1. isolated Ru adatom at a close-packed step edge of Rh(100): transition-state theory on r²SCAN+rVV10 with PBEsol's prefactor (remark: this method missed its lab check on barriers; the program warned about an electronic state; functionals disagree on its spin; the slab's magnetism may be an artefact) hopping rate per path along the step edge, at its foot, at 25 °C 0.28 s⁻¹, hopping rate per path along the step edge, at its foot, at 100 °C 130 s⁻¹, hopping rate per path along the step edge, at its foot, at 250 °C 150000 s⁻¹, hopping rate per path along the step edge, at its foot, at 400 °C 7.3e+06 s⁻¹
2. a single Cu adatom at an A step (with a square microfacet), with Ag in every second site of its edge, of Cu(111): transition-state theory on PBEsol with r²SCAN+rVV10's prefactor (remark: the same calculation in r2SCAN+rVV10 missed its lab check on barriers; the added element's arrangement is assumed) hopping rate per path along the step edge, at its foot, at 25 °C 2.3e+07 s⁻¹, hopping rate per path along the step edge, at its foot, at 100 °C 2.4e+08 s⁻¹, hopping rate per path along the step edge, at its foot, at 250 °C 3.7e+09 s⁻¹, hopping rate per path along the step edge, at its foot, at 400 °C 1.7e+10 s⁻¹
3. a single Mo adatom at a close-packed step, with Bi in every second site of its edge, of Mo(110): transition-state theory on PBEsol with r²SCAN+rVV10's prefactor (remark: the same calculation in r2SCAN+rVV10 missed its lab check on barriers; the adatom is metastable, as it's lower once it enters or rearranges the surface; the added element's arrangement is assumed) hopping rate per path along the step edge, at its foot, at 25 °C 0.062 s⁻¹, hopping rate per path along the step edge, at its foot, at 100 °C 31 s⁻¹, hopping rate per path along the step edge, at its foot, at 250 °C 38000 s⁻¹, hopping rate per path along the step edge, at its foot, at 400 °C 2e+06 s⁻¹
4. isolated Ru adatom at the A-type step (square microfacet) of Ru(0001), with every third edge site occupied by Bi: transition-state theory on PBEsol (remark: the same calculation in r2SCAN+rVV10 missed its lab check on barriers; the adatom is metastable, as it's lower once it enters or rearranges the surface; functionals disagree on its spin; the added element's arrangement is assumed) hopping rate per path along the step edge, at its foot, at 25 °C 2.4e-17 s⁻¹, hopping rate per path along the step edge, at its foot, at 100 °C 1.9e-11 s⁻¹, hopping rate per path along the step edge, at its foot, at 250 °C 0.00011 s⁻¹, hopping rate per path along the step edge, at its foot, at 400 °C 0.58 s⁻¹
5. one adsorbed Ir atom at an A-type step (square microfacet) of Ir(111) with an alternating Ir–Co step edge: transition-state theory on PBEsol (remark: the same calculation in r2SCAN+rVV10 missed its lab check on barriers; the adatom is metastable, as it's lower once it enters or rearranges the surface; the added element's arrangement is assumed) hopping rate per path along the step edge, at its foot, at 25 °C 8e-13 s⁻¹, hopping rate per path along the step edge, at its foot, at 100 °C 7.6e-08 s⁻¹, hopping rate per path along the step edge, at its foot, at 250 °C 0.036 s⁻¹, hopping rate per path along the step edge, at its foot, at 400 °C 51 s⁻¹